Task: estimate the r²SCAN result for cubic Ag in No. 225 (pure shear stress on the (110) plane in the [11̄0] direction) (remark: so low a stress is rough, and there may be a later peak).
Answer: shear force per unit deformed area at 17.5% shear strain 1.33 GPa and shear force per unit deformed area at 21% shear strain 1.16 GPa

Task: estimate the r²SCAN result for an In atom (neighbours O at 2.02, 2.06, 2.15, 2.15 and 2.34 Å; nearest metal Ga at 3.11 Å; 4.47 Å from the defect) at an O vacancy (charge +1; the missing O was bonded to 1 Ga and 3 Zn; nearest metals Ga at 1.8 Å, Zn at 2.5 Å, Zn at 2.5 Å, Zn at 2.7 Å and Zn at 3.7 Å) in low-density amorphous InGaZnO₄ (5.24 g/cm³) (remark: not checked against measurements; a learned potential made the glass; this method's Ga and In couplings were 30 to 70% too small in two measured radicals; the isotropic part lacks core polarization; this form is never the stable one in HSE06).
Answer: isotropic hyperfine constant A_iso of ¹¹⁵In 69.9 MHz, smallest-magnitude eigenvalue of the In-115 hyperfine matrix 66.1 MHz, principal hyperfine parameter Aii of ¹¹⁵In (second largest in magnitude) 66.7 MHz and principal ¹¹⁵In hyperfine coupling constant of greatest magnitude 77.1 MHz

Q: What does scalar-relativistic LDA give for a two-atom system of uncharged Y and Ru in free space (lowest-energy state found, with respect to the isolated atoms) (remark: not checked against measurements)?
A: The potential energy of interaction with the atoms 1.3 Å apart is 34.10 eV, the potential energy of interaction with the atoms 1.4 Å apart is 17.23 eV, the potential energy of interaction with the atoms 1.5 Å apart is 6.795 eV, the potential energy of interaction with the atoms 1.6 Å apart is 0.502 eV, the potential energy of interaction with the atoms 1.8 Å apart is -5.025 eV and the potential energy of interaction with the atoms 2 Å apart is -6.066 eV.

Task: estimate the r2SCAN+rVV10 result for the reaction O-H* + O-HfCl3* → (O)2HfCl2* + HCl (later ligand exchange; following O-H* + HfCl4 → O-HfCl3* + HCl; the grafted Hf is bonded to one O and one OH of the surface) on hydroxylated α-cristobalite SiO₂(101) with 4.9 single silanols per nm² (cell cross-section 1.63 nm² parallel to the surface).
Answer: Bader partial charge of the reacting oxygen atom at the transition state -1.48 e, Bader partial charge of the reacting hydrogen atom at the transition state 0.49 e, Bader partial charge of the reacting hafnium atom at the transition state 2.57 e and Bader partial charge of the reacting chlorine atom at the transition state -0.55 e